## diamond cubic silicon [Fd-3m, #227], Zn on a lattice site complexed with Ge on a lattice site, charge -1, spin 1/2, about Cs symmetry, nucleus: Si with 4 Si at 2.35 to 2.36 Å, 5.97 Å from the atom with the most spin
r2SCAN on HSE06 geometries results
remark: sensitive to the k-mesh
N↑ − N↓ in the atom's Voronoi cell: 0.025 electrons

## amorphous organosilica (SiCOH) with a quarter of its siloxane linkages replaced by Si-CH2-Si (represented by Si32C16O48H32), reaction Si-O + HCl → Si-Cl + H-O of one molecule with one Si-O bond, at one 1.63 Å bond picked as typical, with the attacked Si bonded to 3 O and 1 C, and the leaving O to 2 Si at an angle of 140° to the bond
rev-vdW-DF2 on r2SCAN+rVV10 geometries results
remark: not checked against measurements; the glass is a bond-switching model
encounter complex energy relative to the infinitely separated molecule and glass: -0.33 eV

## gaseous BMe(NH2)⁺, singlet, cation of: amido(methyl)boron
ωB97X-D3(BJ) results
zero-point energy: 1.768 eV
ω_min (harmonic): 50 cm^-1
maximum harmonic wavenumber ν̃_max: 3603 cm^-1

## C11b MoSi2(110) homojunction with an interfacial oxygen coverage of 15.5 atoms/nm², listed from the bottom up, close-packed rows parallel
r2SCAN meta-GGA results
remark: this method missed its lab check; an idealized interface; the parted faces rebuild; a lower structure may exist
work of separation along the weakest cleavage plane: 0.39 J m-2

## amorphous TiO2 with 4.1 OH/nm², reaction O-[C3H9Si]* + Ru(EtCp)2 → O-Ru(EtCp)* + [C3H9Si]EtCp (Ru(EtCp)2 = bis(ethylcyclopentadienyl)ruthenium) at a full inhibitor layer of (dimethylamino)trimethylsilane (bound by SiMe3(NMe2) + H* → SiC3H9* + C2H7N; 3.4 per nm²), less one molecule per cell,, 1.46 nm² cell, gas at 10 Pa
transition-state theory on rev-vdW-DF2//r2SCAN+rVV10 results
remark: not checked against measurements; one patch of a glass that a learned potential made; with estimated vibrations
lg(k/s⁻¹) for the reaction starting from the adsorbed state, 250 °C: -27.1

## gas-phase dissociation AsMe2(SMe) → AsMe(SMe) + CH3
ωB97M-V//ωB97X-D3(BJ) results
remark: not checked against measurements
ΔE_diss(0 K): 2.57 eV

## HCl-modified H:Si0.5Ge0.5(100)-(2×1) (2.4 added HCl/nm², originally one H per dimer atom), recoil ejection of SiCl3 from the surface, kick along the outward normal to the group SiCl3 as a whole, which has 1 Si-Ge bond to the surface and whose Si lies 1.08 Å below the highest atom, 1.22 nm² cell at 0 K, one trajectory after a recoil of 3.928 eV
r2SCAN molecular dynamics results
max. SiCl3 restoring force: 1.88 eV/Å
height gain of the SiCl3 at peak restoring force: 0.760 Å
off-normal angle of the SiCl3 trajectory as it gets clear of the surface: 31 degrees
lateral center-of-mass kinetic energy of SiCl3 upon detachment from the surface: 0.05 eV
rovibrational kinetic energy of SiCl3 as it clears the surface: 0.07 eV
total kinetic energy of the slab atoms at the moment the SiCl3 comes clear: 0.48 eV

## fcc Cu(111) / L12 Al3Zr(111) junction, listed from the bottom up, matched at 16:3 surface cells, strained by up to 0.5%, each crystal's close-packed rows turned from the last one's by 30°
r2SCAN meta-GGA results
remark: an idealized interface
interface interlayer spacing, Cu below, Al3Zr above: 2.26 Å
smallest Cu–Al spacing between the lower Cu and the upper Al3Zr: 2.39 Å
smallest Cu–Zr spacing between the lower Cu and the upper Al3Zr: 2.60 Å

## loss of O⁻ from TeOCl on gas-phase electron attachment to leave neutral TeCl
PBE0-D3(BJ)//ωB97X-D3(BJ) results
remark: not checked against measurements
thermodynamic energy threshold E_thr at 0 K: 2.20 eV

## La-doped polar orthorhombic Hf0.5Zr0.5O2 (Pca2₁) with La on 6.25% of cation sites and charge-compensating vacancies on 1.56% of O sites, (001) film at -2% biaxial strain, one quasi-random Hf15Zr15La2O63 cell
HSE06 on r2SCAN+rVV10 geometries results
remark: not checked against measurements
calculated band-gap energy (counting any defect levels): 5.2 eV

## rock salt magnesium oxide, Cd dopant on a Mg site, neutral, 1e20 defects/cm³
r2SCAN + T-matrix and Boltzmann transport results
remark: this method missed its lab check
lattice thermal conductivity at room temperature with a boundary scattering length of 20 nm: 17.0 W m-1 K-1
lattice thermal conductivity at room temperature with a boundary scattering length of 100 nm: 25.9 W m-1 K-1
lattice thermal conductivity at room temperature with a boundary scattering length of 1000 nm: 33.5 W m-1 K-1

## the gas-phase reaction Al(tBu)Cl2 → AlHCl2 + Me2C=CH2
CCSD(T)//PBE0-D3(BJ) results
remark: not checked against measurements
ΔrH(298 K): 93.5 kJ/mol

## clean TiN(100) surface, surface Ti atom (bonded to 5 N, and to I of the adsorbate; 0.1 Å below the adsorbate-free surface's top heavy atom; one of 4 alike) beside intact adsorbed HfI4, coverage 0.86 per nm²
r2SCAN on r2SCAN+rVV10 geometries results
Bader charge on Ti in the ground state: 1.76 e
atoms-in-molecules (AIM) charge on Ti with the core vacancy present and its charge counted: 1.39 e

## gas-phase dissociative electron attachment e⁻ + InMe2Br → InMeBr + CH3⁻
ωB97M-V//ωB97X-D3(BJ) results
remark: not checked against measurements
thermodynamic energy threshold E_thr at 0 K: 2.63 eV

## free-standing (100) slab of monoclinic (P21/c) Hf0.5Zr0.5O2 with 12 cation layers, Hf and Zr in alternate planes, bare
r2SCAN+rVV10 results
remark: not checked against measurements
mean interplanar spacing of cation planes 1 and 2 over both film surfaces, indexed from each surface inwards: 2.203 Å
mean interplanar spacing of cation planes 2 and 3 over both film surfaces, indexed from each surface inwards: 2.797 Å
mean interplanar spacing of cation planes 3 and 4 over both film surfaces, indexed from each surface inwards: 2.248 Å
mean interplanar spacing of cation planes 4 and 5 over both film surfaces, indexed from each surface inwards: 2.792 Å
mean interplanar spacing of cation planes 5 and 6 over both film surfaces, indexed from each surface inwards: 2.250 Å
mean interplanar spacing of cation planes 6 and 7 over both film surfaces, indexed from each surface inwards: 2.791 Å

## cyclo[CH2CH2CH2CHCH] adsorbed on Sc/Si-terminated ScSi(010) (axes c < a < b)
rev-vdW-DF2 results
remark: the program warned about an electronic state
vibrational zero-point energy change accompanying adsorption: -0.07 eV
adsorbate net charge from Bader charge analysis: -0.96 e
work-function difference between the surface with and without the adsorbate, one adsorbate per 1.16 nm²: 0.27 eV
highest adsorbate normal-mode frequency (harmonic approximation): 2980 cm^-1

## a Ge dangling bond (backed by three Ge) with N in place of the Ge near the interface of Al2O3 on Ge(001), 0.3 Å into the Ge from interface 1, the upper (001) face of Ge against Al2O3
HSE06 hybrid DFT results
remark: one site in one model
total spin magnetic moment (q = +1): 1 μ_B
minimum bond length at the N atom (N–Ge bond), charge state +1: 1.897 Å
partial charge of the nitrogen atom from intrinsic atomic orbitals, charge state +1: -0.83 e
largest Hirshfeld-projected spin on any one atom, an Ge atom, charge state +1: 0.24 μ_B

## Mg/Ta co-substituted anatase TiO2 with 1 Mg and 2 Ta on the Ti sublattice per 16 f.u., lowest arrangement found, stress-free, space group P-4m2, the ideal anatase cell's axes a ≤ b
PBEsol on r2SCAN+rVV10 geometries results
remark: not checked against measurements
average Born effective charge of Ti along the a axis: 6.54 e
mean Born charge of titanium in the b direction: 6.54 e
site-averaged BEC of Ti along c: 5.46 e
average Born effective charge of Mg along the a axis: 2.37 e
mean Born charge of magnesium in the b direction: 2.37 e
site-averaged BEC of Mg along c: 2.51 e

## α-cristobalite SiO2(101) with 4.9 single silanols per nm², N atom (in CHNO; bonded to H and C, and to Si of the surface) of reacted HNCO (turned into CH2NO2 (with OH from the slab, on Si)), coverage 0.61 per nm²
HSE06 ΔSCF on r2SCAN+rVV10 geometries results
remark: its lab check passed, but had no case like this; other products may be lower
N 1s core-electron binding energy (CEBE) from the adsorbate-free substrate's vacuum level on a scale anchored to one measured line: 405.37 eV

## an adatom of F on free-standing monolayer 2H-MoSe2
dielectric-dependent range-separated hybrid r2SCAN results
remark: such values missed their lab check
transition level ε(+/0) measured from the VBM: 0.60 eV
transition level ε(+/0) measured down from the CBM: 1.83 eV
(+1/0) transition level referenced to vacuum: -5.38 eV
transition level ε(0/-) measured from the VBM: 1.13 eV
transition level ε(0/-) measured down from the CBM: 1.30 eV
(0/-1) transition level referenced to vacuum: -4.85 eV

## β-Si3N4 [P63/m], interstitial Pt, in its lowest form at each charge
HSE06 hybrid DFT results
remark: not checked against measurements
transition level ε(+/0) measured from the VBM: 1.85 eV
pressure coefficient of ε(+1/0) − EV: -1 meV/GPa
rate of change with pressure of EC − ET for the (+1/0) level: 15 meV/GPa

## the reaction NH3* + O* → NH2* + OH* on Co(0001)
rev-vdW-DF2 results
N-H bond length in the transition state (breaking bond): 2.04 Å
H-O bond length in the transition state (forming bond): 1.00 Å
absolute value of the transition-state imaginary frequency, frozen slab: 133 cm^-1
Bader charge on the adsorbate in the transition state (net): -0.94 e
ZPE(TS) − ZPE(reactant state): -0.11 eV

## rutile germanium dioxide, Al dopant on a Ge site, charge 0, spin 1/2, about Cs symmetry, nucleus: O with 3 Ge at 1.87 to 1.93 Å, 2.65 Å from the atom with the most spin, mean of 2 alike
PBEsol on HSE06 geometries results
isotropic hyperfine parameter a for ¹⁷O: -0.84 MHz
axial component of the ¹⁷O hyperfine tensor, (A∥ − A_iso)/2: -4.48 MHz
oxygen-17 quadrupole coupling constant (QCC): 7.29 MHz
N↑ − N↓ in the atom's Voronoi cell: 0.025 electrons

## Ir(111), with a quarter layer of O in fcc hollows (2×2), C atom (bonded to 3 H and S) of intact adsorbed MeSH, coverage 0.98 per nm²
r2SCAN ΔSCF on r2SCAN+rVV10 geometries results
remark: its lab check passed, but had no case like this
C 1s core-level binding energy (CLBE, Fermi-level reference, aligned to one measured peak): 284.75 eV